With SevenNet-l3i5 (machine-learned potential), we obtain for a sheet of TaWTe4 (Cm) (1 layer) (remark: doubtful: it includes the strain energy of another functional's geometry) a formation energy of -0.21 eV per atom. With PET-OMat-S (machine-learned potential), we obtain for CoNi4 (C2/m) a formation energy of 0.00 eV per atom. Calculations on Zr4C3N (R-3m) with r2SCAN meta-GGA yield a DOS within ~0.2 eV of E_F of 0.153 states/eV per atom. When WO3 (P21/c) is measured, the band gap is 2.6 eV (bulk). Calculations on tungstia (Cmcm) with DFT (PBEsol) yield a theoretical largest energy gap near the Fermi level of 1.244 eV and a theoretical HOMO-LUMO energy gap ΔE_HL of 1.244 eV. Calculations on In5AlP6 (Pmm2) with r2SCAN meta-GGA yield an a of 4.121 angstrom, a unit-cell parameter b of 12.38 angstrom, a c of 5.822 angstrom, a density of 4.399 g/cc, an average nearest-neighbor distance of 2.490 angstrom and an average bond length from P to its 4 closest atoms of 2.525 angstrom. Calculations on neutral antisite Ga on the Se sublattice in ordered GaSe0.25S0.75 (P3m1) (in-plane strain: -0.8% biaxial, plane: (0001), cell size: 32 atoms, μ_i = μ_i(pure element)) with MACE-MPA-0 (machine-learned potential) (remark: doubtful: it includes the strain energy of another functional's geometry) yield a formation enthalpy of 2.66 eV. With PET-OMat-S (machine-learned potential), we obtain for Ca2Ni6P5 (I4/mmm) a bulk elastic modulus of 127 GPa. Calculations on the (0 1 0) surface plane of FeNiB2 (Amm2) (slab thickness = 8.6 Å) with DFT (PBEsol) yield a surface energy of 3.30 J/m². With PET-MAD-S 1.6 (machine-learned potential), we obtain for In6Ga4Al2As9N3 (P3m1) a formation energy of -0.20 eV per atom. With DFT (PBE), we obtain for SnGe4 (Cm) a DOS within ~0.4 eV of E_F of 0.058 states/eV per atom. Calculations on a neutral Zn vacancy (site 4 of 5) in CaZn5O6 (P3m1) (36-atom cell, from the pure elements) with DFT (PBEsol) yield a formation enthalpy of 5.44 eV. With r²SCAN+D3(BJ), we obtain for a two-dimensional crystal of tolbachite (copper dichloride) (1 ML) a magnetization M of 0.33 μ_B/atom. Calculations on a neutral Cu interstitial in Zr3Ge3N8 (C2) (28-atom cell, from the pure elements) with SCAN (remark: doubtful: it includes the strain energy of another functional's geometry) yield a formation enthalpy of 2.52 eV. Calculations on the (100) surface of ZrMoIr2Si2 (Pmn21) (3.8 Å film) with r2SCAN meta-GGA yield a theoretical energy band gap of 0.00 eV. With DFT (PBEsol), we obtain for ZnNiIn4O8 (F-43m) an atomic volume of 12.7 Å³ per atom. Calculations on a neutral Hg interstitial in hexagonal HgO (P3121) (24-atom cell) with r²SCAN+D3(BJ) yield a maximum change in position of a host atom of 1.359 angstrom.